beta-Ga₂O₃ (C2/m, #12), nearest-neighbor Cl_{O}–Zn_{Ga} pair, charge +1, spin 1/2, on the Ga site with 4 O at a mean 1.84 Å and the O site with 3 Ga at a mean 1.91 Å, about C1 symmetry, nucleus: O with 3 Ga at 1.88 to 2.08 Å, 2.34 Å from the atom with the most spin by HSE06 hybrid DFT → ¹⁷O A-tensor eigenvalue of smallest magnitude -7.97 MHz, ¹⁷O HFC principal value A_ii (second largest in magnitude) -8.13 MHz, ¹⁷O HFC principal value A_ii (greatest in magnitude) -167 MHz, core-polarization contribution to the ¹⁷O isotropic hyperfine coupling constant 45.6 MHz
monoclinic HfO₂ (P2₁/c, #14), nearest-neighbor Ba_{Hf}–Zr_{Hf} pair, charge -1, spin 1/2, about C1 symmetry, nucleus: O with 1 O at 2.04 Å and 4 Hf at 2.12 to 2.74 Å, with the most spin by HSE06 hybrid DFT (remark: this charge is never the stable one) → ¹⁷O A-tensor eigenvalue of smallest magnitude 0.46 MHz, ¹⁷O HFC principal value A_ii (second largest in magnitude) -1.19 MHz, ¹⁷O HFC principal value A_ii (greatest in magnitude) -257 MHz, core-polarization contribution to the ¹⁷O isotropic hyperfine coupling constant 73.4 MHz
baddeleyite (ZrO₂), Co_{Zr} defect, charge -2, spin 3/2, about C1 symmetry, nucleus: O with 2 Zr at 1.97 to 2.09 Å and 1 Co at 2.06 Å, 2.06 Å from the atom with the most spin by HSE06 hybrid DFT → ¹⁷O A-tensor eigenvalue of smallest magnitude -9.63 MHz, ¹⁷O HFC principal value A_ii (second largest in magnitude) -11.0 MHz, ¹⁷O HFC principal value A_ii (greatest in magnitude) -17.2 MHz, core-polarization contribution to the ¹⁷O isotropic hyperfine coupling constant 1.53 MHz
α-Al2O3 (R-3c), C on Al's site next to Zn on Al's site, charge +2, spin 1, about C1 symmetry, nucleus: O with 2 Al at 1.86 to 1.90 Å and 1 Zn at 1.96 Å, with the most spin by HSE06 hybrid DFT → ¹⁷O A-tensor eigenvalue of smallest magnitude 32.4 MHz, ¹⁷O HFC principal value A_ii (second largest in magnitude) 34.9 MHz, ¹⁷O HFC principal value A_ii (greatest in magnitude) -147 MHz, core-polarization contribution to the ¹⁷O isotropic hyperfine coupling constant 51.6 MHz
α-quartz SiO₂ (P3₂21, #154), nearest-neighbor B_{Si}–Liᵢ pair, charge -1, spin 1/2, about C1 symmetry, nucleus: O with 2 Si at 1.60 to 1.66 Å, 1.66 Å from the atom with the most spin by HSE06 hybrid DFT (remark: this charge is never the stable one) → ¹⁷O A-tensor eigenvalue of smallest magnitude -14.6 MHz, ¹⁷O HFC principal value A_ii (second largest in magnitude) -14.8 MHz, ¹⁷O HFC principal value A_ii (greatest in magnitude) -20.7 MHz, core-polarization contribution to the ¹⁷O isotropic hyperfine coupling constant 1.05 MHz